DFT results

crystal, space group, system, functional, remark, result
rutile tin dioxide, P4_2/mnm, "C-on-O substitution (C_O), defect charge -1, spin magnetic moment 1 μ_B", hybrid DFT (HSE06), -, on-site force constant of C along the softest direction 4.8 eV/Å²; on-site IFC of C (intermediate axis) 21.6 eV/Å²; on-site spring constant k_max of carbon in the direction of greatest stiffness 34.2 eV/Å²
solute Pd atom at the [001] symmetric tilt CSL boundary Σ17(410) in fcc Cu, -, solute concentration at the boundary of 1 atom/0.79 nm², DFT (r2SCAN), not checked against measurements, "segregation energy to the free surface, referenced to a substitutional solute in bulk Cu, most favourable site on either fracture surface (negative favours segregation) -0.14 eV"